DFT results

formula & space group & system & theory & remark & mean distance from C to 2 O neighbours (for the defect's C) [Å] \\
\hline
bixbyite In2O3 & Ia-3 & C on O's site next to Ga on In's site, charge +4, C1 symmetry & PBEsol at r2SCAN's lattice & the defect has a further local mode, which wasn't calculated & 1.272 \\
hafnium zirconate & Pc & C at the O position neighboring Y at the Zr position, polar orthorhombic phase, Hf and Zr in alternate (001) planes, charge +1, at a 3-fold site of O, C1 symmetry & PBEsol at r2SCAN's lattice & - & 1.483 \\
m-zirconium(IV) oxide & - & C at the O position neighboring Y at the Zr position, charge +3, at a 3-fold site of O, C1 symmetry & HSE06 at r2SCAN's lattice & - & 1.303 \\